Calculated properties

- NaSnS2 (R-3m, no. 166): r2SCAN interband part of Im ε(ω) at a photon energy of 3 eV 6.0, interband part of Im ε(ω) at a photon energy of 5 eV 14